Calculated properties

* N on O's site near the interface of SiO2 on the polar faces of GaN, 1.3 Å into the amorphous SiO2 from interface 1, the Ga face, (0001), of GaN against SiO2, at a site bonded to 1 Ga + 1 Si: DFT-HSE06 (remark: one site in one model; this method missed its lab check) 14N isotropic hyperfine interaction at the main spin-bearing atom, charge state 0 23.8 MHz
* near-interface N_O in an a-HfO$_2$/a-InGa$_3$Zn$_2$O$_8$ stack, site with 2 Ga and 1 In neighbors in amorphous InGa$_3$Zn$_2$O$_8$, 2.3 Å away from interface 1: DFT-HSE06 (remark: one site in one model; its depth differs with its charge; this method missed its lab check) 14N isotropic hyperfine interaction at the main spin-bearing atom, charge state +4 42.9 MHz
* O-vacancy complex with 2 N in place of 2 neighboring O, near the interface between amorphous HfO$_2$ and the amorphous SiO$_2$ beneath it, d$_{int}$ = 0.3 Å (in a-HfO$_2$, from interface #1): DFT-HSE06 (remark: one site in one model; involves a charge at which two N have bonded as N2 or its anion; the defect moves or rebonds away from this site; this method missed its lab check) 14N isotropic hyperfine interaction at the main spin-bearing atom, charge state +4 28.3 MHz
* Al on Si's site near the interface of Si3N4 on the polar faces of Al0.25Ga0.75N, 2.6 Å into the amorphous Si3N4 from interface 1, the metal face, (0001), of Al0.25Ga0.75N against Si3N4, at a site bonded to 4 N: DFT-HSE06 (remark: one site in one model; the defect moves or rebonds away from this site; this method missed its lab check) 14N isotropic hyperfine interaction at the main spin-bearing atom, charge state 0 32.4 MHz
* nitrogen on the oxygen site near the SiO$_2$/Si$_3$N$_4$ interface, z = 0.3 Å into a-Si$_3$N$_4$ (z = 0 at interface 2), bonding neighbors: 2 Si: DFT-HSE06 (remark: one site in one model; this method missed its lab check) 14N isotropic hyperfine interaction at the main spin-bearing atom, charge state 0 28.1 MHz
* Ga vacancy (V_Ga) near the heterojunction of pseudomorphic Al$_{0.5}$Ga$_{0.5}$N with GaN(0001), d = 6.2 Å from interface 1 into GaN, (0001) Ga-face of GaN abutting Al$_{0.5}$Ga$_{0.5}$N, NN: 4 N: DFT-HSE06 (remark: one site in one model; this method missed its lab check) 14N isotropic hyperfine interaction at the main spin-bearing atom, charge state -1 18.8 MHz
* V_O–N complex near the o-Hf$_{0.5}$Zr$_{0.5}$O$_2$(100)/a-Al$_2$O$_3$ interface, d$_{int}$ = 0.7 Å (in a-Al$_2$O$_3$, from interface #1): DFT-HSE06 (remark: one site in one model; this method missed its lab check) 14N isotropic hyperfine interaction at the main spin-bearing atom, charge state 0 18.1 MHz
* an O vacancy with 2 N in place of 2 O beside it near the interface of amorphous HfO2 on amorphous In2O3, 1.0 Å into the amorphous HfO2 from interface 1: DFT-HSE06 (remark: one site in one model; involves a charge at which two N have bonded as N2 or its anion; the defect moves or rebonds away from this site; its depth differs with its charge; this method missed its lab check) 14N isotropic hyperfine interaction at the main spin-bearing atom, charge state +5 19.2 MHz